First-principles data

Compound & Symmetry & Case & Method & Surface formation energy [J m⁻²] \\
\hline
Ti4AlN2 & Cmcm & (011) surface & r2SCAN & 2.12 \\
(023̄)-oriented ordered GdGa₀.₁₂₅Al₀.₈₇₅O₃ surface & P1̄ & - & r2SCAN & 1.56 \\
(112)-oriented ScIrGe surface & Pnma & - & r2SCAN & 1.70 \\
(310)-oriented V₃O₅ surface & P2/c & - & r²SCAN+U+rVV10 & 1.49 \\